Compound; Symmetry; Functional; Formation energy [eV per atom]; experiment
SnIF; Pnma, no. 62; r²SCAN+rVV10; -1.46; -
Cs2ThF6; I4/mmm; HSE06; -3.64; -
TaVH2Se4; P-6m2; r²SCAN+rVV10; -0.71; -
GdAs; Fm-3m; PBE; -1.54; formation enthalpy -74.4 kcal/mol, or -1.61 eV/atom (NaCl structure)
Li4CrSbO6; C2, no. 5; r2SCAN; -2.17; -
CoFe3O6; R3, no. 146; r²SCAN+rVV10; -1.60; -
CaMg3Te4; P-43m, no. 215; r2SCAN; -1.18; -
FeClF; P4_2/mmc, no. 131; r²SCAN+U; -1.89; -